First-principles data

At the r²SCAN+rVV10, from the Fermi surface level, Ag2Zn3 [C2/m] shows a mean plasma frequency of 8.08 eV.

At the r²SCAN, from the Fermi surface level, NaNb2O4 [Pbcm] shows a mean plasma frequency of 1.08 eV.